Computed values

Within rev-vdW-DF2, subsurface interstitial P under the Nb(110) surface (1.6 P atoms/nm², most stable site 2.15 to 4.3 Å deep) is found to have a P z-coordinate relative to the top atoms of the clean slab (positive towards vacuum) of -3.32 Å, a nearest P–Nb separation of 2.28 Å and an AIM atomic charge q_P of -1.41 e.